DFT results

Mn replacing Ga complexed with a N vacancy defect in wurtzite GaN [No. 186] (charge -1, spin 2, about C1 symmetry, nucleus: Ga with 3 N at 1.95 to 1.98 Å, 2.83 Å from the atom with the most spin) was studied in PBEsol on HSE06 geometries (remark: may be spin-contaminated), where its C_Q(⁶⁹Ga) equals 18.8 MHz and its net unpaired spin inside the atomic Voronoi polyhedron equals -0.005 electrons. Within DD-PBE0 on HSE06 geometries, Li replacing Ga in β-Ga2O3 [No. 12] (charge +1, spin 3/2, on the Ga site with 4 O at a mean 1.84 Å, about Cs symmetry, nucleus: Ga with 4 O at 1.83 to 1.86 Å, 5.33 Å from the atom with the most spin) (remark: the ground state is unsure) is found to have a C_Q(⁶⁹Ga) of -16.8 MHz and a net unpaired spin inside the atomic Voronoi polyhedron of -0.004 electrons.